Relaxed structures from a DFT study of these cases:
- a Si dangling bond (backed by three Si) with added O near the interface of nitrided SiO2 on Si(001)
- a Si dangling bond (backed by three Si) near the interface of nitrided SiO2 on Si(001)

They can include metastable forms and reference structures, such as a clean host or a free molecule. Learned potentials proposed many of the starting structures, and made any amorphous part.

A periodic cell (H4N9O80Si169, net moment 1 μB), relaxed in r2SCAN:
262
Lattice="12.1738 0 0 0 12.1738 0 0.1774 0.0424 29.7856" pbc="T T T"
O 0.748 5.769 0.131
O 4.866 9.849 0.169
O 7.218 2.594 0.309
Si 10.701 11.722 0.333
Si 1.617 0.289 0.367
Si 8.768 3.048 0.556
O 1.29 3.412 0.645
Si 4.035 5.382 0.551
Si 10.771 7.881 0.594
Si 6.364 10.366 0.608
Si 5.785 1.914 0.665
Si 8.491 6.995 0.728
Si 3.418 9.281 0.719
Si 0.077 6.34 1.557
Si 9.795 1.259 1.735
Si 1.414 2.209 1.748
Si 10.944 9.876 1.81
Si 4.856 3.664 1.903
Si 8.614 4.964 1.886
Si 3.758 7.292 1.871
Si 7.351 8.644 1.903
Si 6.107 0.037 2.002
Si 2.421 10.937 1.966
Si 11.645 1.842 3.102
Si 10.561 5.44 3.091
Si 1.841 6.756 3.122
Si 8.029 0.617 3.218
Si 6.74 4.323 3.197
Si 5.558 7.919 3.24
Si 9.167 9.286 3.246
Si 0.597 10.303 3.245
Si 3.081 2.97 3.251
Si 4.243 11.642 3.299
Si 9.857 7.328 4.446
Si 0.036 0.026 4.531
Si 7.379 2.475 4.534
Si 11.056 3.649 4.523
Si 2.43 4.884 4.485
Si 6.148 6.107 4.599
Si 1.253 8.506 4.585
Si 4.899 9.76 4.569
Si 3.701 1.246 4.689
Si 8.579 11.028 4.661
Si 5.574 1.861 5.95
Si 9.207 3.08 5.891
Si 0.662 4.278 5.913
Si 4.269 5.489 5.88
Si 8.025 6.723 5.868
Si 11.602 7.918 5.919
Si 3.087 9.135 5.927
Si 6.723 10.38 5.94
Si 1.837 0.62 5.954
Si 10.43 11.613 5.961
Si 6.138 0.023 7.308
Si 9.802 1.268 7.287
Si 1.259 2.469 7.292
Si 4.914 3.691 7.276
Si 8.599 4.909 7.261
Si 0.045 6.102 7.279
Si 3.691 7.303 7.276
Si 7.374 8.535 7.255
Si 11.02 9.753 7.287
Si 2.47 10.957 7.287
Si 7.982 0.628 8.638
Si 3.091 3.07 8.645
Si 6.749 4.314 8.62
Si 10.403 5.516 8.647
Si 1.868 6.709 8.649
Si 5.536 7.915 8.617
Si 9.184 9.15 8.636
Si 4.298 11.579 8.642
Si 11.617 1.869 8.657
Si 0.669 10.337 8.661
Si 3.68 1.232 9.988
Si 7.363 2.469 9.96
Si 11.023 3.704 10.002
Si 2.502 4.902 10.022
Si 6.149 6.125 10.018
Si 9.787 7.335 10.019
Si 1.259 8.514 10.04
Si 4.899 9.734 9.988
Si 8.577 10.968 9.997
Si 12.23 12.186 9.981
Si 5.526 1.854 11.296
Si 9.186 3.093 11.323
Si 6.733 10.339 11.329
Si 10.421 11.57 11.339
Si 1.869 0.605 11.367
Si 0.673 4.291 11.377
Si 4.321 5.547 11.399
Si 7.969 6.723 11.396
Si 11.597 7.931 11.408
Si 3.086 9.126 11.396
Si 9.828 1.26 12.624
Si 6.083 12.179 12.623
Si 1.292 2.446 12.707
Si 4.979 3.682 12.668
Si 8.583 4.875 12.739
Si 7.338 8.55 12.749
Si 12.214 6.093 12.759
Si 3.71 7.356 12.831
Si 10.994 9.778 12.763
Si 2.42 10.943 12.754
Si 7.95 0.652 13.863
Si 3.177 3.063 14.007
Si 4.288 11.547 14.036
Si 11.636 1.816 14.051
Si 6.762 4.252 14.108
Si 10.408 5.414 14.13
Si 9.158 9.182 14.104
Si 1.824 6.733 14.153
Si 5.564 7.974 14.205
Si 0.609 10.356 14.2
Si 3.748 1.232 15.338
Si 7.371 2.357 15.345
Si 8.516 11.121 15.319
Si 2.516 4.839 15.372
Si 9.788 7.287 15.377
Si 12.184 0.053 15.534
Si 11.017 3.563 15.501
Si 6.16 6.04 15.499
Si 1.179 8.525 15.604
Si 4.974 9.881 15.564
Si 1.883 0.923 16.743
Si 5.72 1.303 16.738
Si 9.322 2.401 16.691
Si 0.87 3.865 16.72
Si 4.169 5.813 16.744
Si 7.933 6.958 16.729
Si 6.614 11.233 16.722
Si 10.104 12.172 16.709
Si 3.19 8.894 16.81
Si 11.376 8.066 16.892
H 10.787 9.433 16.944
O 3.708 7.358 17.011
O 7.251 8.471 17.019
O 1.381 2.4 17.277
O 0.731 4.888 17.977
O 2.328 12.14 17.992
O 5.313 1.975 18.086
O 8.973 3.209 18.115
O 4.225 5.189 18.243
N 9.957 11.332 18.252
O 0.415 10.473 18.388
N 7.188 10.782 18.373
Si 7.042 9.081 18.527
N 3.011 9.485 18.452
Si 1.957 10.795 18.821
Si 8.412 6.663 19.024
O 5.566 8.702 19.03
Si 8.469 11.651 19.119
Si 11.192 7.457 19.249
Si 11.199 10.574 19.217
O 8.213 1.077 19.313
O 8.135 8.256 19.419
Si 8.357 2.682 19.531
O 7.147 5.809 19.53
Si 0.847 5.219 19.557
Si 4.072 8.736 19.621
N 9.954 6.191 19.675
O 0.431 6.787 19.736
Si 3.81 5.594 19.76
O 6.914 3.272 19.976
O 3.692 7.2 19.97
O 2.343 4.977 20.104
N 10.97 9.011 20.057
O 11.889 4.334 20.302
O 1.967 11.037 20.417
O 11.337 11.7 20.398
Si 6.547 4.729 20.567
O 8.765 11.126 20.63
Si 10.367 4.782 20.705
O 4.953 4.949 20.71
N 9.408 3.282 20.799
O 4.057 9.634 20.976
Si 10.089 11.664 21.437
Si 2.924 10.589 21.641
Si 10.745 9.005 21.795
O 7.356 5.033 21.946
O 9.819 0.883 22.113
O 10.488 5.335 22.248
Si 9.317 2.395 22.316
O 9.436 8.179 22.257
O 3.477 11.953 22.302
O 10.499 10.486 22.439
O 12.052 8.462 22.588
O 2.173 9.717 22.765
O 7.853 2.25 23.043
O 5.851 0.517 23.088
O 10.392 3.001 23.346
Si 7.055 5.66 23.4
Si 10.995 4.484 23.535
O 5.459 5.532 23.486
Si 4.311 0.33 23.555
O 0.43 4.441 23.605
O 7.434 7.227 23.572
Si 0.956 9.107 23.614
Si 8.75 8.169 23.736
Si 6.992 1.239 23.989
O 2.903 5.242 24.005
O 3.856 1.781 24.155
O 8.401 9.657 24.306
O 7.8 4.784 24.545
O 7.925 0.083 24.579
Si 4.374 5.434 24.646
O 1.439 7.915 24.593
O 0.371 10.272 24.561
Si 1.577 4.643 24.713
H 9.67 7.536 24.675
O 4.162 11.406 24.741
O 10.384 5.034 24.924
O 10.296 11.459 25.09
O 6.189 1.966 25.241
Si 8.741 11.003 25.155
Si 4.63 2.464 25.437
O 1.878 3.295 25.547
O 4.659 4.086 25.502
O 4.509 6.794 25.513
Si 8.983 4.639 25.645
Si 11.669 10.918 25.737
O 1.103 5.654 25.859
O 5.362 9.393 25.891
Si 0.901 7.228 25.955
Si 4.36 10.657 26.14
O 11.503 7.441 26.223
O 9.056 3.139 26.253
Si 5.263 7.867 26.466
O 0.364 12.053 26.489
O 2.977 10.007 26.709
O 8.369 10.763 26.709
O 6.74 7.358 26.799
N 3.772 2.044 26.898
O 8.721 5.649 26.86
O 11.263 9.883 26.905
Si 2.29 2.933 27.073
O 1.696 7.782 27.235
O 9.216 8.197 27.256
Si 10.814 8.404 27.318
O 4.855 11.746 27.253
O 10.799 1.485 27.478
Si 8.149 7.009 27.486
Si 9.397 2.264 27.582
O 1.154 2.023 27.738
Si 2.865 8.745 27.73
Si 12.247 0.844 27.76
H 7.268 1.344 27.765
O 4.297 7.966 27.769
N 8.233 1.049 27.852
Si 4.21 0.846 28.045
O 2.34 4.245 28.05
Si 8.444 11.55 28.121
O 9.541 3.31 28.833
O 11.348 8.092 28.798
O 9.863 11.329 28.9
O 2.949 0.412 28.971
O 5.346 1.48 29.01
O 7.296 10.854 29.027
O 7.933 6.795 29.061
H 5.122 5.623 29.177
O 2.557 9.197 29.238
N 0.214 0.106 29.345
Si 2.093 4.7 29.604

A periodic cell (H4N9O80Si169, net moment 1 μB), relaxed in r2SCAN:
262
Lattice="12.1738 0 0 0 12.1738 0 0.1774 0.0424 29.7856" pbc="T T T"
O 0.758 5.772 0.122
O 4.873 9.85 0.172
O 7.229 2.586 0.325
Si 10.709 11.721 0.324
Si 1.63 0.279 0.354
Si 4.043 5.377 0.547
Si 8.778 3.044 0.554
Si 10.775 7.882 0.584
Si 6.374 10.365 0.594
Si 5.795 1.904 0.658
O 1.286 3.423 0.664
Si 8.495 6.995 0.721
Si 3.42 9.281 0.703
Si 0.084 6.34 1.544
Si 9.805 1.253 1.738
Si 1.424 2.201 1.742
Si 10.947 9.873 1.808
Si 4.865 3.658 1.9
Si 8.619 4.961 1.885
Si 3.764 7.288 1.864
Si 7.358 8.642 1.902
Si 6.116 0.028 2.005
Si 2.427 10.932 1.967
Si 11.658 1.828 3.097
Si 10.57 5.434 3.079
Si 1.847 6.747 3.11
Si 8.039 0.605 3.213
Si 3.093 2.956 3.244
Si 6.748 4.311 3.191
Si 5.564 7.911 3.23
Si 9.172 9.279 3.242
Si 0.602 10.294 3.237
Si 4.252 11.628 3.294
Si 9.862 7.316 4.441
Si 0.042 0.014 4.53
Si 7.385 2.463 4.533
Si 11.063 3.64 4.513
Si 2.435 4.871 4.475
Si 6.153 6.094 4.592
Si 1.258 8.493 4.577
Si 4.909 9.745 4.567
Si 3.707 1.233 4.685
Si 8.585 11.017 4.663
Si 1.844 0.603 5.947
Si 5.582 1.841 5.944
Si 9.218 3.065 5.882
Si 0.669 4.266 5.902
Si 4.275 5.469 5.867
Si 8.031 6.707 5.859
Si 11.607 7.906 5.91
Si 3.093 9.115 5.915
Si 6.729 10.366 5.938
Si 10.438 11.598 5.958
Si 9.808 1.253 7.284
Si 1.263 2.454 7.282
Si 4.917 3.671 7.267
Si 8.605 4.891 7.255
Si 0.05 6.088 7.269
Si 3.692 7.278 7.263
Si 7.38 8.515 7.25
Si 11.028 9.738 7.283
Si 2.48 10.936 7.274
Si 6.141 12.179 7.309
Si 7.988 0.608 8.632
Si 11.626 1.85 8.648
Si 3.093 3.05 8.633
Si 6.756 4.29 8.608
Si 10.414 5.497 8.638
Si 1.871 6.69 8.64
Si 5.536 7.885 8.598
Si 9.19 9.132 8.626
Si 0.683 10.313 8.647
Si 4.297 11.557 8.636
Si 3.671 1.211 9.979
Si 7.366 2.446 9.952
Si 11.033 3.684 9.997
Si 2.498 4.879 10.008
Si 6.151 6.097 10.004
Si 9.797 7.318 10.009
Si 1.268 8.495 10.035
Si 4.892 9.698 9.966
Si 8.581 10.946 9.991
Si 0.079 12.163 9.961
Si 5.522 1.826 11.274
Si 9.197 3.068 11.308
Si 6.721 10.294 11.297
Si 10.447 11.535 11.305
Si 1.865 0.594 11.37
Si 0.684 4.265 11.378
Si 4.316 5.521 11.378
Si 7.977 6.698 11.374
Si 11.606 7.905 11.403
Si 3.087 9.111 11.397
Si 9.87 1.223 12.581
Si 4.957 3.649 12.641
Si 6.059 12.129 12.578
Si 1.291 2.429 12.733
Si 8.594 4.857 12.717
Si 7.341 8.518 12.728
Si 12.218 6.064 12.754
Si 3.711 7.327 12.814
Si 11.005 9.754 12.751
Si 2.423 10.935 12.754
Si 7.983 0.538 13.726
Si 3.186 3.038 14.026
Si 6.757 4.218 14.04
Si 4.278 11.549 14.043
Si 11.622 1.812 14.073
Si 10.415 5.388 14.13
Si 1.83 6.715 14.149
Si 9.162 9.137 14.081
Si 5.57 7.923 14.188
Si 0.606 10.349 14.196
Si 7.426 2.265 15.124
Si 8.525 11.079 15.269
Si 3.767 1.224 15.409
Si 2.514 4.822 15.374
Si 9.804 7.263 15.365
Si 12.165 0.04 15.544
Si 10.992 3.558 15.548
Si 6.173 5.979 15.477
Si 4.956 9.839 15.522
Si 1.168 8.51 15.586
Si 5.85 1.264 16.529
Si 9.231 2.373 16.623
Si 0.864 3.873 16.748
Si 4.173 5.803 16.747
Si 7.956 6.87 16.72
Si 6.614 11.143 16.665
Si 10.068 12.161 16.686
Si 1.854 0.912 16.75
Si 3.172 8.88 16.8
Si 11.375 8.073 16.892
H 10.797 9.446 16.864
O 3.702 7.346 16.986
O 7.208 8.355 16.978
O 1.377 2.399 17.279
O 5.971 2.09 17.945
O 8.476 3.089 17.927
O 0.753 4.906 17.986
O 2.331 12.152 18.009
O 4.26 5.193 18.25
N 9.911 11.304 18.21
N 7.157 10.659 18.299
N 2.988 9.49 18.43
O 0.394 10.506 18.361
Si 7 8.971 18.481
Si 7.316 2.372 18.847
Si 1.933 10.797 18.818
Si 8.465 6.591 19.026
O 5.519 8.635 18.988
Si 8.404 11.558 19.064
O 7.945 0.923 19.164
Si 11.176 10.613 19.201
Si 11.212 7.495 19.269
O 8.085 8.175 19.393
O 7.241 5.648 19.474
Si 0.865 5.264 19.576
Si 4.041 8.735 19.607
N 10.013 6.25 19.69
O 0.487 6.855 19.692
Si 3.83 5.615 19.774
O 3.636 7.215 19.961
N 10.969 9.064 20.045
O 6.728 3.171 20.109
O 2.371 4.981 20.092
O 11.931 4.415 20.347
O 11.302 11.776 20.336
O 1.951 11.027 20.415
Si 6.592 4.702 20.608
O 8.751 11.139 20.59
O 4.999 5.039 20.72
Si 10.381 4.82 20.783
N 9.386 3.508 20.869
O 4.058 9.652 20.947
Si 10.055 11.771 21.389
Si 2.922 10.59 21.638
Si 10.718 9.095 21.781
O 9.756 0.987 22.033
O 7.34 5.109 21.976
Si 9.284 2.547 22.214
O 9.402 8.275 22.232
O 10.611 5.478 22.307
O 3.486 11.952 22.294
O 10.491 10.591 22.395
O 12.018 8.537 22.578
O 2.183 9.71 22.762
O 7.822 2.316 23.014
O 5.861 0.526 23.08
O 10.316 3.053 23.395
Si 7.056 5.704 23.435
Si 4.328 0.332 23.548
Si 10.989 4.506 23.545
O 5.46 5.576 23.531
O 0.429 4.387 23.645
O 7.442 7.27 23.608
Si 0.945 9.126 23.604
Si 8.755 8.222 23.724
Si 7.013 1.289 23.95
O 2.901 5.23 24.018
O 3.857 1.777 24.157
O 8.394 9.705 24.3
O 7.943 0.137 24.57
O 7.799 4.829 24.58
H 9.71 7.606 24.641
O 1.407 7.915 24.573
O 0.394 10.296 24.566
Si 1.573 4.628 24.726
Si 4.363 5.435 24.669
O 4.174 11.404 24.732
O 10.407 5.073 24.957
Si 8.745 11.051 25.136
O 10.308 11.485 25.094
O 6.195 1.973 25.232
Si 4.642 2.462 25.432
O 4.655 4.083 25.518
O 1.89 3.287 25.572
Si 9.006 4.661 25.648
O 4.473 6.785 25.56
Si 11.676 10.933 25.733
O 1.118 5.656 25.872
Si 0.896 7.226 25.944
O 5.362 9.381 25.888
Si 4.372 10.653 26.128
O 11.501 7.439 26.234
O 9.062 3.158 26.265
Si 5.257 7.862 26.479
O 0.374 12.058 26.498
O 2.984 10.021 26.706
O 8.369 10.79 26.694
O 6.734 7.349 26.811
N 3.789 2.032 26.901
O 8.737 5.651 26.888
O 11.263 9.891 26.896
Si 2.311 2.922 27.083
O 1.698 7.797 27.218
O 4.878 11.734 27.249
O 9.211 8.21 27.267
Si 10.811 8.414 27.308
O 10.819 1.505 27.499
Si 8.15 7.011 27.486
H 7.292 1.344 27.645
Si 9.412 2.28 27.576
Si 2.864 8.757 27.72
Si 12.261 0.85 27.761
N 8.245 1.065 27.849
O 1.184 2.015 27.773
O 4.3 7.989 27.79
Si 4.226 0.831 28.036
O 2.363 4.234 28.065
Si 8.45 11.565 28.106
O 9.556 3.314 28.844
O 11.349 8.113 28.796
O 9.865 11.344 28.897
O 2.97 0.384 28.972
O 5.353 1.464 29.015
O 7.31 10.858 29.022
O 7.925 6.807 29.067
H 5.132 5.617 29.175
O 2.551 9.208 29.234
N 0.225 0.099 29.349
Si 2.099 4.696 29.606

A periodic cell (H4N9O80Si169, charge +1), relaxed in r2SCAN:
262
Lattice="12.1738 0 0 0 12.1738 0 0.1774 0.0424 29.7856" pbc="T T T"
O 0.752 5.768 0.133
O 4.864 9.849 0.176
O 7.22 2.589 0.32
Si 10.702 11.726 0.327
Si 1.617 0.285 0.359
Si 4.037 5.383 0.543
Si 8.769 3.049 0.55
O 1.295 3.41 0.642
Si 10.774 7.882 0.589
Si 6.364 10.367 0.601
Si 5.783 1.912 0.659
Si 8.493 6.998 0.721
Si 3.414 9.28 0.712
Si 0.081 6.343 1.553
Si 9.798 1.262 1.739
Si 1.416 2.209 1.746
Si 10.943 9.877 1.81
Si 4.858 3.668 1.902
Si 8.614 4.966 1.887
Si 3.759 7.289 1.872
Si 7.351 8.645 1.903
Si 6.105 0.036 2.006
Si 2.419 10.937 1.967
Si 11.648 1.843 3.1
Si 10.562 5.444 3.087
Si 1.842 6.759 3.12
Si 8.029 0.617 3.214
Si 3.085 2.97 3.248
Si 6.742 4.323 3.194
Si 5.557 7.921 3.237
Si 9.166 9.287 3.243
Si 0.594 10.307 3.243
Si 4.242 11.639 3.297
Si 9.859 7.328 4.447
Si 0.034 0.029 4.534
Si 7.378 2.476 4.536
Si 11.058 3.654 4.523
Si 2.433 4.887 4.486
Si 6.151 6.108 4.599
Si 1.254 8.508 4.585
Si 4.899 9.759 4.572
Si 3.7 1.247 4.689
Si 8.577 11.028 4.662
Si 5.574 1.858 5.948
Si 9.21 3.08 5.887
Si 0.664 4.28 5.911
Si 4.271 5.49 5.879
Si 8.025 6.724 5.868
Si 11.602 7.922 5.918
Si 3.086 9.135 5.928
Si 6.723 10.381 5.941
Si 1.837 0.62 5.954
Si 10.429 11.612 5.961
Si 6.137 0.023 7.31
Si 9.8 1.268 7.287
Si 1.26 2.47 7.291
Si 4.915 3.69 7.274
Si 8.601 4.909 7.261
Si 0.049 6.106 7.279
Si 3.694 7.304 7.279
Si 7.376 8.536 7.257
Si 11.02 9.753 7.29
Si 2.47 10.957 7.289
Si 7.983 0.627 8.638
Si 3.092 3.07 8.644
Si 6.75 4.313 8.617
Si 10.404 5.519 8.645
Si 5.536 7.916 8.618
Si 9.184 9.149 8.637
Si 4.3 11.577 8.643
Si 11.619 1.868 8.655
Si 1.868 6.71 8.65
Si 0.671 10.336 8.662
Si 3.679 1.231 9.986
Si 7.361 2.468 9.957
Si 11.024 3.705 9.997
Si 2.503 4.903 10.02
Si 6.152 6.124 10.014
Si 9.788 7.336 10.021
Si 1.26 8.516 10.043
Si 4.899 9.735 9.99
Si 8.575 10.967 9.998
Si 12.229 12.185 9.979
Si 5.528 1.851 11.298
Si 9.189 3.091 11.321
Si 6.735 10.336 11.33
Si 10.424 11.567 11.337
Si 1.872 0.603 11.367
Si 0.673 4.293 11.377
Si 4.32 5.547 11.397
Si 7.966 6.721 11.396
Si 11.593 7.932 11.41
Si 3.086 9.125 11.399
Si 9.825 1.256 12.618
Si 6.082 12.175 12.622
Si 1.288 2.443 12.7
Si 4.979 3.682 12.661
Si 8.584 4.873 12.732
Si 12.212 6.093 12.756
Si 3.712 7.356 12.83
Si 7.338 8.549 12.751
Si 10.991 9.777 12.767
Si 2.418 10.944 12.755
Si 7.954 0.648 13.864
Si 3.178 3.06 14.01
Si 4.291 11.546 14.036
Si 11.637 1.812 14.053
Si 6.76 4.248 14.111
Si 10.403 5.415 14.134
Si 9.154 9.18 14.109
Si 1.821 6.733 14.156
Si 5.561 7.974 14.21
Si 0.609 10.352 14.2
Si 3.756 1.232 15.333
Si 7.366 2.352 15.338
Si 8.511 11.119 15.324
Si 2.516 4.837 15.364
Si 9.789 7.288 15.381
Si 12.181 0.049 15.533
Si 11.01 3.561 15.493
Si 6.164 6.041 15.494
Si 1.179 8.524 15.606
Si 4.975 9.883 15.568
Si 1.89 0.919 16.744
Si 9.316 2.395 16.699
Si 0.871 3.862 16.726
Si 7.931 6.959 16.739
Si 6.613 11.236 16.735
Si 10.105 12.166 16.718
Si 5.717 1.304 16.761
Si 4.168 5.811 16.751
Si 3.189 8.894 16.815
Si 11.376 8.066 16.898
H 10.786 9.433 16.936
O 3.71 7.357 17
O 7.248 8.471 17.021
O 1.379 2.395 17.27
O 0.736 4.885 17.976
O 2.33 12.133 17.988
O 5.316 1.99 18.095
O 8.964 3.208 18.113
O 4.221 5.188 18.244
N 9.956 11.326 18.255
O 0.413 10.471 18.386
N 7.189 10.78 18.378
Si 7.039 9.079 18.532
N 3.009 9.481 18.453
Si 1.955 10.791 18.824
Si 8.411 6.661 19.033
O 5.561 8.7 19.028
Si 8.469 11.649 19.127
Si 11.201 10.571 19.223
O 8.214 1.076 19.31
Si 11.191 7.456 19.257
O 8.133 8.254 19.422
Si 8.353 2.681 19.536
O 7.144 5.804 19.528
Si 0.848 5.216 19.561
Si 4.07 8.734 19.627
N 9.954 6.19 19.676
O 0.432 6.785 19.733
Si 3.809 5.591 19.767
O 6.913 3.27 19.983
O 3.689 7.197 19.968
O 2.343 4.972 20.105
N 10.971 9.009 20.061
O 11.887 4.33 20.295
O 1.965 11.036 20.417
O 11.338 11.7 20.399
Si 6.547 4.728 20.573
O 8.768 11.126 20.636
Si 10.367 4.779 20.707
O 4.953 4.948 20.712
N 9.408 3.281 20.798
O 4.055 9.635 20.977
Si 10.093 11.665 21.443
Si 2.923 10.59 21.644
Si 10.746 9.004 21.802
O 7.358 5.039 21.947
O 9.822 0.885 22.115
O 10.491 5.336 22.245
Si 9.316 2.395 22.319
O 9.434 8.181 22.259
O 3.476 11.955 22.299
O 10.505 10.487 22.443
O 12.053 8.457 22.59
O 2.17 9.719 22.766
O 7.849 2.251 23.039
O 5.851 0.512 23.091
O 10.387 3.006 23.35
Si 7.053 5.663 23.402
Si 10.995 4.486 23.535
O 5.457 5.532 23.486
Si 4.31 0.332 23.554
O 0.429 4.44 23.603
O 7.431 7.23 23.576
Si 0.958 9.103 23.616
Si 8.746 8.173 23.737
Si 6.991 1.24 23.988
O 2.901 5.242 24.008
O 3.858 1.786 24.151
O 8.396 9.662 24.302
O 7.797 4.787 24.546
O 7.929 0.091 24.582
Si 4.373 5.435 24.647
O 1.445 7.911 24.593
O 0.37 10.263 24.566
Si 1.575 4.641 24.712
H 9.666 7.543 24.679
O 4.151 11.413 24.743
O 10.384 5.042 24.922
O 10.296 11.457 25.092
O 6.19 1.966 25.242
Si 8.74 11.005 25.152
Si 4.631 2.466 25.434
O 1.874 3.292 25.546
O 4.658 4.087 25.505
O 4.51 6.792 25.517
Si 8.984 4.644 25.642
Si 11.67 10.917 25.738
O 1.096 5.65 25.86
O 5.358 9.394 25.886
Si 0.903 7.224 25.953
Si 4.356 10.657 26.136
O 11.506 7.449 26.222
O 9.059 3.143 26.25
Si 5.264 7.87 26.464
O 0.366 12.055 26.486
O 2.975 10.009 26.71
O 8.366 10.762 26.708
O 6.742 7.367 26.802
N 3.772 2.043 26.895
O 8.722 5.651 26.861
O 11.263 9.891 26.915
Si 2.291 2.932 27.068
O 1.701 7.774 27.235
O 9.22 8.199 27.266
Si 10.818 8.408 27.317
O 4.856 11.743 27.253
O 10.802 1.489 27.485
Si 8.15 7.011 27.483
Si 9.398 2.267 27.575
H 7.27 1.34 27.704
O 1.16 2.022 27.746
Si 2.866 8.743 27.726
Si 12.249 0.846 27.753
N 8.232 1.053 27.843
O 4.301 7.972 27.771
Si 4.21 0.845 28.038
O 2.342 4.245 28.047
Si 8.44 11.554 28.114
O 9.54 3.311 28.832
O 11.356 8.094 28.799
O 9.856 11.339 28.903
O 2.952 0.407 28.972
O 5.342 1.481 29.01
O 7.295 10.858 29.025
O 7.932 6.793 29.061
H 5.132 5.627 29.177
O 2.555 9.195 29.237
N 0.215 0.106 29.344
Si 2.094 4.698 29.597
